{"compound": "wurtzite-structure GaN containing 16.7 at.% magnesium and 16.7 at.% hafnium relative to total cations", "system": "film orientation (0001), +2% biaxial strain, single quasi-random Ga32Mg8Hf8N48 supercell, mono-domain", "method": "PBEsol", "remark": "not checked against measurements", "e33 [C/m2]": 2.30, "e31 [C/m2]": -0.37, "e15 [C/m2]": -0.16, "effective piezoelectric stress coefficient e31,f of a clamped film [C/m2]": -1.57}
{"compound": "Y-doped wurtzite GaN with Y on 33.3% of cation sites", "system": "film orientation (0001), -1% biaxial strain, single quasi-random Ga32Y16N48 supercell, mono-domain", "method": "r2SCAN", "remark": "not checked against measurements", "e33 [C/m2]": 1.56, "e31 [C/m2]": -0.72, "e15 [C/m2]": -0.44, "effective piezoelectric stress coefficient e31,f of a clamped film [C/m2]": -1.53}
{"compound": "wurtzite Zn0.67Mg0.33O with 2.08% of the anions replaced by S", "system": "unstressed single-domain crystal, disorder represented by a single Zn32Mg16O47S quasirandom cell", "method": "r2SCAN+rVV10", "remark": "not checked against measurements", "e33 [C/m2]": 1.46, "e31 [C/m2]": -0.65, "e15 [C/m2]": -0.48, "effective piezoelectric stress coefficient e31,f of a clamped film [C/m2]": -1.46}
{"compound": "wurtzite AlN with In on 8.33% of the cation sites and Y on 8.33% of the cation sites", "system": "stress-free, one quasi-random Al40In4Y4N48 cell, single domain", "method": "r2SCAN", "remark": "not checked against measurements", "e33 [C/m2]": 1.50, "e31 [C/m2]": -0.61, "e15 [C/m2]": -0.36, "effective piezoelectric stress coefficient e31,f of a clamped film [C/m2]": -1.11}
{"compound": "polar orthorhombic (Pca21) Hf0.5Zr0.5O2 with Ni on 9.38% of the cation sites and compensating vacancies on 4.69% of the O sites", "system": "zero external stress, one Zr15Hf14Ni3O61 SQS supercell, one domain, index 1 for the long axis and 3 for the polar axis, pointing along P relative to fluorite", "method": "PBEsol", "remark": "not checked against measurements; the gap is narrow, which makes responses unsure", "e33 [C/m2]": -0.87, "e31 [C/m2]": -0.31, "e32 [C/m2]": -0.71, "e15 [C/m2]": 0.04, "e24 [C/m2]": 1.00}
{"compound": "Y,Si-codoped polar orthorhombic (Pca2_1) HfO2 with Y on 6.25% and Si on 3.12% of the cation sites and compensating vacancies on 1.56% of the O sites", "system": "zero external stress, one Hf29Y2SiO63 SQS supercell, one domain, index 1 for the long axis and 3 for the polar axis, pointing along P relative to fluorite", "method": "r2SCAN+rVV10", "remark": "not checked against measurements", "e33 [C/m2]": -0.85, "e31 [C/m2]": -0.89, "e32 [C/m2]": -0.98, "e15 [C/m2]": 0.01, "e24 [C/m2]": 0.68}
{"compound": "Y,Gd-codoped polar orthorhombic (Pca2_1) HfO2 with Y on 6.25% and Gd on 6.25% of the cation sites and compensating vacancies on 3.12% of the O sites", "system": "zero external stress, one Hf28Y2Gd2O62 SQS supercell, one domain, index 1 for the long axis and 3 for the polar axis, pointing along P relative to fluorite", "method": "r2SCAN", "remark": "not checked against measurements", "e33 [C/m2]": -0.79, "e31 [C/m2]": -0.83, "e32 [C/m2]": -1.11, "e15 [C/m2]": 0.02, "e24 [C/m2]": 0.61}
{"compound": "Ca-doped wurtzite ZnO with Ca on 8.33% of cation sites", "system": "unstressed single-domain crystal, disorder represented by a single Zn44Ca4O48 quasirandom cell", "method": "HSE06", "remark": "not checked against measurements", "e33 [C/m2]": 1.31, "e31 [C/m2]": -0.57, "e15 [C/m2]": -0.41, "effective piezoelectric stress coefficient e31,f of a clamped film [C/m2]": -1.29}
{"compound": "wurtzite GaN with Be on 4.17% of the cation sites and Sn on 4.17% of the cation sites", "system": "stress-free, one quasi-random Ga44Be2Sn2N48 cell, single domain", "method": "PBEsol", "remark": "not checked against measurements", "e33 [C/m2]": 0.76, "e31 [C/m2]": -0.43, "e15 [C/m2]": -0.29, "effective piezoelectric stress coefficient e31,f of a clamped film [C/m2]": -0.62}
{"compound": "wurtzite GaN with B on 2.08% of the cation sites", "system": "stress-free, one quasi-random Ga47BN48 cell, single domain", "method": "r2SCAN", "remark": "not checked against measurements", "e33 [C/m2]": 0.70, "e31 [C/m2]": -0.40, "e15 [C/m2]": -0.27, "effective piezoelectric stress coefficient e31,f of a clamped film [C/m2]": -0.56}
{"compound": "polar orthorhombic (Pca21) HfO2 with Sr on 3.12% of the cation sites and compensating vacancies on 1.56% of the O sites", "system": "single-domain (001) epitaxial film at -2% in-plane biaxial strain, single Hf31SrO63 SQS, 1 ∥ long axis, 3 ∥ polarization defined relative to the fluorite phase", "method": "r2SCAN", "remark": "not checked against measurements", "e33 [C/m2]": -0.69, "e31 [C/m2]": -0.94, "e32 [C/m2]": -1.53, "e15 [C/m2]": -0.08, "e24 [C/m2]": 0.68}
{"compound": "non-centrosymmetric orthorhombic HfO2 (Pca2_1) with a cation-site Al fraction of 12.5%, a compensating O-site vacancy fraction of 3.12% and dopant clustering on adjacent sites", "system": "cell and ions relaxed to zero stress, Hf28Al4O62 cell, single-domain state, 1 along the long axis, 3 along P measured from the fluorite phase", "method": "r2SCAN", "remark": "not checked against measurements", "e33 [C/m2]": -1.41, "e31 [C/m2]": -1.69, "e32 [C/m2]": -1.05, "e15 [C/m2]": -0.28, "e24 [C/m2]": 0.45}
{"compound": "HfO2 (Pca2₁) doped with Sn at 6.25% of the cation sublattice", "system": "single-domain (001) epitaxial film at +2% in-plane biaxial strain, single Hf30Sn2O64 SQS, 1 ∥ long axis, 3 ∥ polarization defined relative to the fluorite phase", "method": "LDA", "remark": "not checked against measurements", "e33 [C/m2]": -2.32, "e31 [C/m2]": -2.97, "e32 [C/m2]": -1.87, "e15 [C/m2]": -0.53, "e24 [C/m2]": 0.45}
{"compound": "polar orthorhombic (Pca21) HfO2 with Sc on 12.5% of the cation sites and compensating vacancies on 3.12% of the O sites", "system": "single-domain (111) epitaxial film at 0% in-plane biaxial strain, single Hf28Sc4O62 SQS, 1 ∥ long axis, 3 ∥ polarization defined relative to the fluorite phase", "method": "r2SCAN", "remark": "not checked against measurements", "e33 [C/m2]": -0.78, "e31 [C/m2]": -1.09, "e32 [C/m2]": -0.98, "e15 [C/m2]": -0.10, "e24 [C/m2]": 0.59}
{"compound": "Ga-doped wurtzite Al0.75Sc0.25N with Ga on 16.7% of cation sites", "system": "film orientation (0001), -2% biaxial strain, single quasi-random Al28Sc12Ga8N48 supercell, mono-domain", "method": "PBEsol", "remark": "not checked against measurements", "e33 [C/m2]": 1.49, "e31 [C/m2]": -0.75, "e15 [C/m2]": -0.43, "effective piezoelectric stress coefficient e31,f of a clamped film [C/m2]": -1.41}
{"compound": "wurtzite AlN with substitutional Be (2.08% of cations) and substitutional O (2.08% of anions)", "system": "unstressed single-domain crystal, disorder represented by a single Al47BeN47O quasirandom cell", "method": "r2SCAN", "remark": "not checked against measurements", "e33 [C/m2]": 1.47, "e31 [C/m2]": -0.55, "e15 [C/m2]": -0.28, "effective piezoelectric stress coefficient e31,f of a clamped film [C/m2]": -0.95}